Computed values

We ran HSE06 on Tc at the In position (Tc$_\text{In}$) in cubic In$_2$O$_3$ (lowest-energy configuration for each charge state) (remark: an unsure charge correction; not checked against measurements) and found that its relaxation volume at charge +3, Fermi level at the top of the valence band is 1.2 Å3 and its trace of the relaxation volume tensor for q = +3, E$_F$ at the CBM is 19.1 Å3.